Formula; Symmetry; Functional; Result
MgPdCu; P21/m; r2SCAN; calculated band gap 0.0 eV
LaRh₂Ga₂; P4/nmm, no. 129; r2SCAN; net magnetic moment 0.0 μB per atom